DFT results

Ni3Ta2Se8 (space group Pbam) was studied in r2SCAN meta-GGA, where its cell volume per atom equals 21.6 A^3/atom.
In3CdAsTe4 (space group P1) was studied in r2SCAN meta-GGA, where its largest eigenvalue of κ_lat (r2SCAN, phonon BTE, T = 300 K) equals 3.37 W/m·K and its r2SCAN isotope effect P = (κ_pure − κ_nat)/κ_nat on the lattice thermal conductivity at room temperature equals 0.78 %.